{"formula": "Mg-doped GaN (P63mc, 6.25% of Ga sites substituted, 2.7×10²¹ cm⁻³)", "case": "neutral dopants on a regular lattice, r2SCAN cell of the dopant-free crystal, SOC off", "xc": "TASK on r²SCAN geometries", "remark": "the same calculation in HSE06 missed its lab check", "rise of the absorption edge (undoped host with as many holes in rigid bands) [eV]": 0.491, "optical effective mass (undoped host with as many holes in rigid bands) [m_e]": 1.38, "unscreened plasma energy (undoped host with as many holes in rigid bands) [eV]": 1.65}
{"formula": "the gas-phase dissociation InH(NH2) → InH + NH2", "xc": "r²SCAN-D4//ωB97X-D3(BJ)", "remark": "not checked against measurements", "bond dissociation energy at 0 K [eV]": 1.70}
{"formula": "α-Al₂O₃", "sg": "R3̄c", "case": "Mg_{Al}-Hᵢ associate, charge +1, spin 1/2, about C1 symmetry, nucleus: Al with 6 O at 1.84 to 2.05 Å, 1.99 Å from the atom with the most spin", "xc": "r²SCAN on HSE06 geometries", "remark": "this charge is never the stable one; the sign means little, as η is near 1", "quadrupole coupling eQVzz/h of ²⁷Al [MHz]": -5.23}
{"formula": "gas-phase reaction TaBr5 + NH3 → TaBr4(NH2) + HBr", "xc": "transition-state theory on ωB97M(2)//PBE0-D3(BJ)", "remark": "not checked against measurements; the barrier from the reactants' complex may be much higher", "log10 of the rate per molecule in s⁻¹ under 100 Pa of the co-reactant (200 °C)": -1.4, "log10 of the rate per molecule in s⁻¹ under 100 Pa of the co-reactant (300 °C)": -0.7, "log10 of the rate per molecule in s⁻¹ under 100 Pa of the co-reactant (400 °C)": -0.3}
{"formula": "gallium dangling bond back-bonded to three nitrogen atoms near the interface of SiO₂ on polar GaN faces", "case": "0.7 Å into the GaN from interface 1, the Ga face, (0001), of GaN against SiO2, total charge 0, reaction: Ga• + H2O → Ga-OH + H", "xc": "r²SCAN + transition-state theory with a kT/h prefactor", "remark": "one path at one site in one model; the released atom ends up bonded, not free; more than one step, with one saddle converged; not checked against measurements", "log10 of the zero-point-corrected forward rate per second (at 125 °C)": -6.2, "log10 of the zero-point-corrected forward rate per second (at 400 °C)": 1.8}
{"formula": "the gas-phase dissociative ionization e⁻ + CCl2BrI → CClBrI⁺ + Cl + 2 e⁻", "xc": "PBE0-D3(BJ)//ωB97X-D3(BJ)", "thermochemical threshold energy at 0 K [eV]": 10.52}
{"formula": "orthorhombic Al₃Ni₅", "sg": "Cmmm", "case": "Alᵢ defect, one Ni displaced off-site, axes chosen so that a < b", "xc": "PBEsol + defect scattering theory", "remark": "not checked against measurements; less reliable, as a host atom has left its site; may depend on the cell's size", "residual resistivity in the dilute limit (averaged over directions) [μΩ cm per at.%]": 46.5}
{"formula": "aqueous [Ir(OH)5(H2O)]⁻", "case": "octahedral, doublet", "xc": "B3LYP-D4/C-PCM with no outer waters", "O-H bond length of the most positive H [Å]": 0.974, "zero-point energy [kJ/mol]": 241.7, "coordination number of Ir": 6}